Simulation summary

Within r2SCAN, Mn2Ir [#63] is found to have a bulk modulus B_0 of 157 GPa.